First-principles data

amorphous (ZrO2)0.82(La2O3)0.093(HfO2)0.087; r²SCAN+rVV10 (remark: a learned potential made the glass); mass density 5.993 g cm⁻³; Young's modulus of elasticity 129.155 GPa; average cation coordination 6.627; average bond length 2.200 Å; ΔE_form -3.700 eV/atom
amorphous O71.43Ta28.57, Eu substituting for Ta; DFT-HSE06 (remark: this method missed its lab check; a learned potential made the glass; only 2 of 6 sites gave a value); σ of the vertical level E − E_V over sites, q = -2 → -1 0.18 eV
amorphous Fe70Co17B8Hf5; DFT-r2SCAN (remark: a learned potential made the glass); harmonic specific heat at 100 K 0.217 J/(g K); harmonic specific heat at 150 K 0.296 J/(g K); harmonic specific heat at 200 K 0.339 J/(g K); harmonic specific heat at 250 K 0.364 J/(g K); harmonic specific heat at 300 K 0.380 J/(g K); harmonic specific heat at 400 K 0.397 J/(g K)
amorphous As40Te40Ge20; r²SCAN with HSE06's shift (remark: a learned potential made the glass; this method failed a lab check: Tauc gap, between like materials); calculated Tauc optical gap 0.684 eV